Calculated properties

Q: What does TASK give for marcasite iron disulfide?
A: The calculated band gap is 1.3 eV.

Q: What does WC give for CsLaO2 (space group P63/mmc, hexagonal) (keeping the FrLaO2 lattice)?
A: The calculated band gap is 2.8 eV.

Q: What does HSE06 hybrid DFT give for CaHgZn2Te4 (space group I-4, tetragonal)?
A: The calculated band gap is 1.5 eV.

Q: What does DFT (PBEsol) give for Cr2Sn3Ge (space group Amm2) (remark: doubtful: it relaxed to a cell whose proportions differ from the given one's by over 8%)?
A: The calculated band gap is 0.0 eV.